Simulation summary

[LAK on r2SCAN geometries] 4H-SiC (P63mc) doped with oxygen to 3.0×10²¹ cm⁻³ (6.25% of the silicon sites), periodically repeated neutral dopants, k site coordinated by 4 C, r2SCAN lattice constants of the pristine host, site symmetry m, no SOC (remark: not checked against measurements; the structure may be peculiar to so small a cell; another form is close in energy, and other methods may prefer it): shift of the fourth-lowest sublevel of the split conduction band minimum upon doping = 0.719 eV, spectral weight, fourth-lowest split CBM level = 10 %